First-principles data

We ran r2SCAN on a neutral niobium monovacancy (V_Nb) in BGeNb2 (P6_3/mmc, no. 194) (32-atom supercell, referenced to the pure elements) (remark: doubtful) and found that its energy of formation is 4.7 eV.
We ran PBEsol+DMFT on RhSm (Pm-3m, no. 221) (remark: 4f levels left out) and found that its calculated band-gap energy is 0.0 eV.
When a neutral oxygen interstitial defect (O_i) in In2SSc2 (R-3m, no. 166) (supercell size: 35 atoms) is calculated with HSE06, the N(E) within ~0.4 eV of E_F is 0.436 states/eV per atom.
We ran LDA on Pb2S3Sn (010) (Pmmn, no. 59) (6.2 Å thick) and found that its VBM depth below vacuum is 4.4 eV.